Simulation summary

r2SCAN+rVV10 run on Au_5 on TiN(111) with the next N plane completely substituted by NH groups, most stable of the structures adsorbed flat (remark: an idealized termination) finished: shortest Au-Au distance within the cluster = 2.58 Å, shortest distance to a surface H atom = 2.47 Å, net Bader charge on the cluster = -0.64 e, net Hirshfeld spin moment on the cluster = 0.0 μB, adhesion energy against the free cluster frozen in this shape (positive if bound) = 2.74 eV
r2SCAN+rVV10 run on unsupported (001) nanosheet comprising 6 cationic layers of orthorhombic Pca21-Hf0.5Zr0.5O2, (1×2) slab polarized along c, alternating planes of hafnium and zirconium, 1 O²⁻ per 53 Å² cell taken from the negative face and placed on the positive face (remark: not checked against measurements; it may have no barrier to the lower form; only metastable) finished: effective coordination number in cation layer 1 (counted from the polarization's positive face) = 4.8, effective coordination number in cation layer 2 (counted from the polarization's positive face) = 6.6, effective coordination number in cation layer 3 (counted from the polarization's positive face) = 6.9, effective coordination number in cation layer 4 (counted from the polarization's positive face) = 6.7, effective coordination number in cation layer 5 (counted from the polarization's positive face) = 6.3, effective coordination number in cation layer 6 (counted from the polarization's positive face) = 4.8
rev-vdW-DF2 run on NH3 on a (2×1)-O overlayer at threefold hollows on Mo(110), θ_O = 1/2 ML, intact molecule, surface coverage 0.89 nm^-2 (remark: not checked against measurements) finished: adsorption energy (negative if bound) = -1.10 eV
rev-vdW-DF2 run on reaction Ni(iPr-amd)2* → Ni(CH3CH(CH2)NC(CH3)NCH(CH3)CH3)(iPr-amd)* + H* on Al/Ni-terminated NiAl(110) precovered with 0.6 iPr-amd per nm², 1.64 nm² cell, iPr-amd: N,N'-diisopropylacetamidinate (remark: this method missed its lab check on clean surfaces' barriers; the clean surface was searched harder than the layer) finished: energy of the transition state less that on the clean surface, both relative to the gas = 0.44 eV
ωB97X-D3(BJ) run on gaseous ZnClI⁻, doublet, anion of: chloroiodozinc finished: zero-point energy = 0.034 eV
r2SCAN+SOC run on Li7Ge2 (space group Cmmm, no. 65), r²SCAN geometry, c < a < b setting finished: ballistic conductance per area (across the (111) plane) = 0.204 ×10¹⁵ S/m²
scalar-relativistic r2SCAN run on an isolated pair of neutral Mn and Nb atoms, lowest electronic state found, the interaction energy over the bare nuclei's repulsion (remark: not checked against measurements) finished: screening function (0.6 Å apart) = 0.0383, screening function (0.7 Å apart) = 0.0249, screening function (0.8 Å apart) = 0.0157, screening function (0.9 Å apart) = 0.00993, screening function (1 Å apart) = 0.00632, screening function (1.1 Å apart) = 0.00396
transition-state theory on r2SCAN+rVV10 run on organosilicate glass (SiCOH) with two methyl groups to three Si (modelled as Si27C18O45H54), reaction Si-O + H2 → Si-H + H-O of one molecule with one Si-O bond, at one 1.64 Å bond picked for a low transition state, with the attacked Si bonded to 3 O and 1 C, and the leaving O to 2 Si at an angle of 127° to the bond (remark: not checked against measurements; the glass is a bond-switching model; may be several orders of magnitude too high; no tunnelling or back reaction) finished: log10 of the rate constant in s⁻¹ (once the molecule is beside the bond, 25 °C) = -28.9, log10 of the rate per bond in s⁻¹ (in equilibrium with the gas at 1 bar, 25 °C) = -35.3